Computed values

dissociative electron attachment to gas-phase Mo(OH)2 forming OH⁻ and Mo(OH) by r²SCAN-D4//ωB97X-D3(BJ) (remark: not checked against measurements) => thermochemical threshold at 0 K 2.58 eV